formula & space group & method & Tc with μ* = 0.10 [K] & Tc with μ* = 0.16 [K] \\
\hline
TiTaC$_2$ & P4/mmm & DFT (r2SCAN) & 4.7 & 1.5 \\